{"formula": "wurtzite AlN", "sg": "P63mc", "case": "(11-20) surface, 11.0 Å film", "xc": "GGA-PBE", "surface energy γ [J/m²]": 2.21}
{"formula": "Al3PAsSb(010) surface", "sg": "Cm", "case": "4.1 Å film", "xc": "GGA-PBE", "remark": "doubtful: it includes the strain energy of another functional's geometry", "surface energy γ [J/m²]": 0.56}
{"formula": "Ir2Pd3(001) surface", "sg": "Immm", "case": "13.6 Å film", "xc": "GGA-PBEsol", "surface energy γ [J/m²]": 2.11}
{"formula": "GaAl2P3(010) surface", "sg": "Imm2", "case": "17.4 Å film", "xc": "LDA", "remark": "doubtful: it includes the strain energy of another functional's geometry", "surface energy γ [J/m²]": 1.16}
{"formula": "La3Sc(0001) surface", "sg": "P63/mmc", "case": "5.7 Å film", "xc": "PET-OMat-S (machine-learned potential)", "surface energy γ [J/m²]": 0.60}
{"formula": "Hf2ZrC3", "sg": "P-3m1", "case": "(10-10) surface, 11.4 Å film", "xc": "WC", "remark": "doubtful: it includes the strain energy of another functional's geometry", "surface energy γ [J/m²]": 4.18}
{"formula": "ZrPtSi(110) surface", "sg": "F-43m", "case": "6.5 Å film", "xc": "PET-OMAD-S (machine-learned potential)", "surface energy γ [J/m²]": 2.06}
{"formula": "InCu3O2", "sg": "P2", "case": "(100) surface, 13.7 Å film", "xc": "GGA-PBE", "surface energy γ [J/m²]": 0.39}
{"formula": "hexagonal WSi2(0001) surface", "case": "8.8 Å film", "xc": "PET-MAD-S 1.6 (machine-learned potential)", "surface energy γ [J/m²]": 1.86}
{"formula": "marcasite-type RuAs2(100) surface", "sg": "Pnnm", "case": "13.6 Å film", "xc": "GGA-PBEsol", "surface energy γ [J/m²]": 2.31}
{"formula": "beta-RuP4(001) surface", "case": "11.7 Å film", "xc": "GGA-PBE", "surface energy γ [J/m²]": 1.40}
{"formula": "BaGa2As2(010) surface", "sg": "P21/c", "case": "9.9 Å film", "xc": "GGA-PBEsol", "surface energy γ [J/m²]": 0.83}
{"formula": "Mg2ZnO3(10-10) surface", "sg": "P-3m1", "case": "7.8 Å film", "xc": "GGA-PBE", "remark": "doubtful: it includes the strain energy of another functional's geometry", "surface energy γ [J/m²]": 2.84}
{"formula": "TiMoN2(10-10) surface", "sg": "P-3m1", "case": "7.4 Å film", "xc": "LDA", "remark": "doubtful: it includes the strain energy of another functional's geometry", "surface energy γ [J/m²]": 2.57}
{"formula": "CrFeTe2(10-10) surface", "sg": "P-3m1", "case": "3.5 Å film", "xc": "GGA-PBE", "remark": "doubtful: it includes the strain energy of another functional's geometry", "surface energy γ [J/m²]": 0.43}
{"formula": "rock-salt InN(001) surface", "case": "9.4 Å film", "xc": "LDA", "remark": "doubtful: it includes the strain energy of another functional's geometry", "surface energy γ [J/m²]": 1.13}